According to r2SCAN shifted to the HSE06 gap, MnNa2H9 in #189 has an E_onset (direct absorption, α = 1/μm) of 5.57 eV, a computed blueshift of the absorption onset from the bandgap of 0.32 eV, an E_onset (direct absorption, α = 10/μm) of 5.92 eV, a coefficient of direct absorption for 589 nm light of 0.00 per μm and an ideal solar cell efficiency for a 0.5 μm thick absorber with direct absorption only of 0.0 %.
According to r2SCAN shifted to the HSE06 gap, Mo4TbNa5O16 in #88 (remark: 4f levels left out) has an E_onset (direct absorption, α = 1/μm) of 5.48 eV, a computed blueshift of the absorption onset from the bandgap of 0.10 eV, an E_onset (direct absorption, α = 10/μm) of 5.59 eV, a coefficient of direct absorption for 589 nm light of 0.00 per μm and an ideal solar cell efficiency for a 0.5 μm thick absorber with direct absorption only of 0.0 %.
According to r2SCAN shifted to the HSE06 gap, PbLi4O4 in #63 has an E_onset (direct absorption, α = 1/μm) of 3.03 eV, a computed blueshift of the absorption onset from the bandgap of 0.03 eV, an E_onset (direct absorption, α = 10/μm) of 3.41 eV, a coefficient of direct absorption for 589 nm light of 0.00 per μm and an ideal solar cell efficiency for a 0.5 μm thick absorber with direct absorption only of 4.2 %.
According to r2SCAN shifted to the HSE06 gap, MoCuO4 in #63 has an E_onset (direct absorption, α = 1/μm) of 3.73 eV, a computed blueshift of the absorption onset from the bandgap of 0.06 eV, an E_onset (direct absorption, α = 10/μm) of 4.42 eV, a coefficient of direct absorption for 589 nm light of 0.00 per μm and an ideal solar cell efficiency for a 0.5 μm thick absorber with direct absorption only of 0.4 %.
According to r2SCAN+rVV10 shifted to the HSE06 gap, Rb2MnTe2 in Ibam has an E_onset (direct absorption, α = 1/μm) of 3.30 eV, a computed blueshift of the absorption onset from the bandgap of 0.14 eV, an E_onset (direct absorption, α = 10/μm) of 3.35 eV, a coefficient of direct absorption for 589 nm light of 0.00 per μm and an ideal solar cell efficiency for a 0.5 μm thick absorber with direct absorption only of 2.2 %.
According to r2SCAN+U shifted to the HSE06 gap, MoHfO4 in #141 has an E_onset (direct absorption, α = 1/μm) of 3.80 eV, a computed blueshift of the absorption onset from the bandgap of 0.67 eV, an E_onset (direct absorption, α = 10/μm) of 4.44 eV, a coefficient of direct absorption for 589 nm light of 0.00 per μm and an ideal solar cell efficiency for a 0.5 μm thick absorber with direct absorption only of 0.3 %.
According to r2SCAN+U shifted to the HSE06 gap, MoTlF4 in #15 has an E_onset (direct absorption, α = 1/μm) of 4.15 eV, a computed blueshift of the absorption onset from the bandgap of 0.43 eV, an E_onset (direct absorption, α = 10/μm) of 5.24 eV, a coefficient of direct absorption for 589 nm light of 0.00 per μm and an ideal solar cell efficiency for a 0.5 μm thick absorber with direct absorption only of 0.0 %.
At the r2SCAN shifted to the HSE06 gap level, Y6O5F8 in #21 shows an E_onset (direct absorption, α = 1/μm) of 7.08 eV, a computed blueshift of the absorption onset from the bandgap of 0.39 eV, an E_onset (direct absorption, α = 10/μm) of 7.51 eV, a coefficient of direct absorption for 589 nm light of 0.00 per μm and an ideal solar cell efficiency for a 0.5 μm thick absorber with direct absorption only of 0.0 %.
According to r2SCAN+U+rVV10 shifted to the HSE06 gap, CsTi2Cl7 in P21/m has an E_onset (direct absorption, α = 1/μm) of 2.81 eV, a computed blueshift of the absorption onset from the bandgap of 0.00 eV, an E_onset (direct absorption, α = 10/μm) of 4.60 eV, a coefficient of direct absorption for 589 nm light of 0.00 per μm and an ideal solar cell efficiency for a 0.5 μm thick absorber with direct absorption only of 3.4 %.
At the r2SCAN+rVV10 shifted to the HSE06 gap level, KH2Br in Pmmn shows an E_onset (direct absorption, α = 1/μm) of 6.17 eV, a computed blueshift of the absorption onset from the bandgap of 0.04 eV, an E_onset (direct absorption, α = 10/μm) of 6.56 eV, a coefficient of direct absorption for 589 nm light of 0.00 per μm and an ideal solar cell efficiency for a 0.5 μm thick absorber with direct absorption only of 0.0 %.
According to r2SCAN+rVV10 shifted to the HSE06 gap, C6H8AgBF4N4 in P-1 has an E_onset (direct absorption, α = 1/μm) of 4.98 eV, a computed blueshift of the absorption onset from the bandgap of 0.20 eV, an E_onset (direct absorption, α = 10/μm) of 5.23 eV, a coefficient of direct absorption for 589 nm light of 0.00 per μm and an ideal solar cell efficiency for a 0.5 μm thick absorber with direct absorption only of 0.0 %.
According to r2SCAN shifted to the HSE06 gap, PaRbCs2F8 in #119 has an E_onset (direct absorption, α = 1/μm) of 6.78 eV, a computed blueshift of the absorption onset from the bandgap of 0.03 eV, an E_onset (direct absorption, α = 10/μm) of 6.97 eV, a coefficient of direct absorption for 589 nm light of 0.00 per μm and an ideal solar cell efficiency for a 0.5 μm thick absorber with direct absorption only of 0.0 %.
According to r2SCAN shifted to the HSE06 gap, Ti3Ac2K2O10 in #139 has an E_onset (direct absorption, α = 1/μm) of 4.20 eV, a computed blueshift of the absorption onset from the bandgap of 0.67 eV, an E_onset (direct absorption, α = 10/μm) of 4.66 eV, a coefficient of direct absorption for 589 nm light of 0.00 per μm and an ideal solar cell efficiency for a 0.5 μm thick absorber with direct absorption only of 0.2 %.
At the r2SCAN+rVV10 shifted to the HSE06 gap level, AgCs6Br5 in #12 shows an E_onset (direct absorption, α = 1/μm) of 3.14 eV, a computed blueshift of the absorption onset from the bandgap of 0.03 eV, an E_onset (direct absorption, α = 10/μm) of 3.23 eV, a coefficient of direct absorption for 589 nm light of 0.00 per μm and an ideal solar cell efficiency for a 0.5 μm thick absorber with direct absorption only of 3.1 %.
According to r2SCAN+U shifted to the HSE06 gap, WLi5Br8 in #65 has an E_onset (direct absorption, α = 1/μm) of 3.37 eV, a computed blueshift of the absorption onset from the bandgap of 0.02 eV, an E_onset (direct absorption, α = 10/μm) of 4.22 eV, a coefficient of direct absorption for 589 nm light of 0.00 per μm and an ideal solar cell efficiency for a 0.5 μm thick absorber with direct absorption only of 1.1 %.
According to r2SCAN shifted to the HSE06 gap + SOC, TiU3Tl2O12 in #166 has an E_onset (direct absorption, α = 1/μm) of 3.39 eV, a computed blueshift of the absorption onset from the bandgap of 0.37 eV, an E_onset (direct absorption, α = 10/μm) of 4.16 eV, a coefficient of direct absorption for 589 nm light of 0.00 per μm and an ideal solar cell efficiency for a 0.5 μm thick absorber with direct absorption only of 1.7 %.
According to r2SCAN+U shifted to the HSE06 gap, LaVP2O8 in #12 has an E_onset (direct absorption, α = 1/μm) of 3.50 eV, a computed blueshift of the absorption onset from the bandgap of 0.26 eV, an E_onset (direct absorption, α = 10/μm) of 5.33 eV, a coefficient of direct absorption for 589 nm light of 0.00 per μm and an ideal solar cell efficiency for a 0.5 μm thick absorber with direct absorption only of 0.6 %.
At the r2SCAN+rVV10 shifted to the HSE06 gap level, BaAgCs2Br5 in #36 shows an E_onset (direct absorption, α = 1/μm) of 4.19 eV, a computed blueshift of the absorption onset from the bandgap of 0.16 eV, an E_onset (direct absorption, α = 10/μm) of 5.97 eV, a coefficient of direct absorption for 589 nm light of 0.00 per μm and an ideal solar cell efficiency for a 0.5 μm thick absorber with direct absorption only of 0.0 %.
According to r2SCAN shifted to the HSE06 gap, NaLi2PuCl6 in R3 has an E_onset (direct absorption, α = 1/μm) of 6.17 eV, a computed blueshift of the absorption onset from the bandgap of 2.42 eV, an E_onset (direct absorption, α = 10/μm) of 6.25 eV, a coefficient of direct absorption for 589 nm light of 0.00 per μm and an ideal solar cell efficiency for a 0.5 μm thick absorber with direct absorption only of 0.1 %.
According to r2SCAN+rVV10 shifted to the HSE06 gap, TlAgB2Cl8 in R-3 has an E_onset (direct absorption, α = 1/μm) of 5.87 eV, a computed blueshift of the absorption onset from the bandgap of 0.30 eV, an E_onset (direct absorption, α = 10/μm) of 6.39 eV, a coefficient of direct absorption for 589 nm light of 0.00 per μm and an ideal solar cell efficiency for a 0.5 μm thick absorber with direct absorption only of 0.0 %.
At the r2SCAN+rVV10 shifted to the HSE06 gap level, SnCl4·3H2O in P21/c shows an E_onset (direct absorption, α = 1/μm) of 4.90 eV, a computed blueshift of the absorption onset from the bandgap of 0.04 eV, an E_onset (direct absorption, α = 10/μm) of 5.19 eV, a coefficient of direct absorption for 589 nm light of 0.00 per μm and an ideal solar cell efficiency for a 0.5 μm thick absorber with direct absorption only of 0.0 %.
At the r2SCAN shifted to the HSE06 gap level, Pm3OSF5 in #6 (remark: 4f levels left out) shows an E_onset (direct absorption, α = 1/μm) of 4.97 eV, a computed blueshift of the absorption onset from the bandgap of 0.30 eV, an E_onset (direct absorption, α = 10/μm) of 5.15 eV, a coefficient of direct absorption for 589 nm light of 0.00 per μm and an ideal solar cell efficiency for a 0.5 μm thick absorber with direct absorption only of 0.0 %.
According to r2SCAN shifted to the HSE06 gap, MgCa2BaSi2O8 in #164 has an E_onset (direct absorption, α = 1/μm) of 6.94 eV, a computed blueshift of the absorption onset from the bandgap of 0.35 eV, an E_onset (direct absorption, α = 10/μm) of 7.36 eV, a coefficient of direct absorption for 589 nm light of 0.00 per μm and an ideal solar cell efficiency for a 0.5 μm thick absorber with direct absorption only of 0.0 %.
According to r2SCAN+rVV10 shifted to the HSE06 gap, Ca2NaKBr6 in #146 has an E_onset (direct absorption, α = 1/μm) of 5.88 eV, a computed blueshift of the absorption onset from the bandgap of 0.06 eV, an E_onset (direct absorption, α = 10/μm) of 6.50 eV, a coefficient of direct absorption for 589 nm light of 0.00 per μm and an ideal solar cell efficiency for a 0.5 μm thick absorber with direct absorption only of 0.0 %.